Simulation summary

When an O vacancy with added H near the interface of amorphous SiO2 on amorphous InGaZnO4 (model 2) (6.6 Å into the amorphous InGaZnO4 from interface 1) is calculated with HSE06 (remark: one site in one model; one charge is only metastable; the glass itself may hold the carrier; the passivant doesn't stay bonded at the defect; the defect moves or rebonds away from this site; an unsure charge correction; its depth differs with its charge; this method missed its lab check), the (+3/+1) charge transition level above the a-InGaZnO4 VBM is 3.50 eV.